According to DD-PBE0, S substituting for O (next to 6 Sr) in Sr3CaO4 (space group Pm-3m) (1 in 16) has a calculated widest gap near the Fermi level of 5.555 eV and a calculated gap between filled and empty levels of 5.555 eV.

At the PET-MAD-S 1.6 (machine-learned potential) level, Be3CdTe4 (space group I-42m) shows a bulk modulus of 51 GPa.